DFT-HSE06 predicts that TiAg in P4/mmm, #123 has a lowest optical phonon frequency at Γ (imaginary shown as negative) of 163.5 cm-1.
DFT (LDA) predicts that SnSi3 in P3m1, #156 (biaxially strained by +0.75% in the (0001) plane) has a calculated energy band gap of 0.00 eV.
MACE-MPA-0 (machine-learned potential) gives PdNi2Sn4 in R-3m (at 16 GPa) an atomic volume of 17.5 Å^3/atom.
HISS+SOC gives PdNiSn4 in P4/mmm, #123 an atomic volume of 20.9 Å^3/atom.